Calculated properties

Task: estimate the MS1 result for CrZrCN in R3m, no. 160 (remark: not the ground state).
Answer: atomic volume 10.9 Å³/atom

Q: What does DFT-PBEsol give for Hf4GaPb in I422?
A: The atomic volume is 20.8 Å³/atom.